BSF (Amm2), neutral S vacancy, 24-atom cell, from the pure elements; r2SCAN+D3(BJ) (remark: doubtful: the cell, or its vacuum, may be too small for this result); formation enthalpy 4.07 eV
Sc2InN3 (P2/m), neutral point defect V_In, relative to the pure elements, supercell of 24 atoms; OFR2 (remark: doubtful: it includes the strain energy of another functional's geometry); formation enthalpy 4.94 eV
In4GaAl2N7 (Cm), neutral point defect Ga_In (site 3 of 4), relative to the pure elements, supercell of 28 atoms; LDA (remark: doubtful: it includes the strain energy of another functional's geometry); formation enthalpy -1.01 eV
NaAlP2Se6, neutral point defect Al_Na in a sheet, relative to the pure elements, supercell of 40 atoms; PBEsol (remark: doubtful); formation enthalpy 2.32 eV
CsH (P-6m2), neutral point defect V_H, Cs-rich case, periodic cell with 36 atoms; r2SCAN; formation enthalpy 0.37 eV
In4Al4P3As5 (Cm), neutral As-on-Al antisite (next to 1 As and 3 P), 32-atom cell, from the pure elements; HSE06; formation enthalpy 2.80 eV
U-Ni-Zn compound UNi4Zn (F-43m), neutral U on the Zn site, pure-element reservoirs, 24-atom supercell; optB86b-vdW (remark: doubtful: it includes the strain energy of another functional's geometry); formation enthalpy 0.82 eV
Sc3Pd12Sb (P4/mmm), neutral point defect Sc_Pd (site 4 of 5), relative to the pure elements, supercell of 32 atoms; r2SCAN+D3(BJ)-ATM; formation enthalpy -0.07 eV
La2IrNi4Sb3 (P-4m2), neutral La vacancy, 30-atom cell, from the pure elements; PET-OMat-S (machine-learned potential); formation enthalpy 3.99 eV
CdZn3Se4 (Pmm2), neutral point defect V_Se (next to 1 Cd and 3 Zn), relative to the pure elements, supercell of 32 atoms; HSE06 (remark: doubtful: it includes the strain energy of another functional's geometry); formation enthalpy 3.33 eV
Mg2Ga2S5 (P-3m1), neutral point defect S_Ga, relative to the pure elements, supercell of 36 atoms; HSE06+D3(BJ) (remark: doubtful: it includes the strain energy of another functional's geometry); formation enthalpy 4.08 eV
Zn2Cr3GaSe8 (R-3m), neutral point defect V_Zn, relative to the pure elements, supercell of 28 atoms; PBEsol (remark: not the ground state); formation enthalpy 1.78 eV
In2GaP2As (Pm), neutral point defect V_Ga (next to 1 As and 3 P), relative to the pure elements, supercell of 24 atoms; r2SCAN+D3(BJ) (remark: doubtful: it includes the strain energy of another functional's geometry); formation enthalpy 4.42 eV
SrCo3B2 (P6/mmm), neutral point defect V_Co, relative to the pure elements, supercell of 36 atoms; MACE-MPA-0 (machine-learned potential); formation enthalpy 1.89 eV
MgZnO2 (P-421m), neutral point defect Mg_Zn (site 1 of 2), relative to the pure elements, supercell of 32 atoms; r2SCAN+rVV10; formation enthalpy -2.38 eV
V2SiN2S2 (P-6m2), neutral point defect Vac_S, relative to the pure elements, supercell of 28 atoms; r2SCAN; formation enthalpy 2.30 eV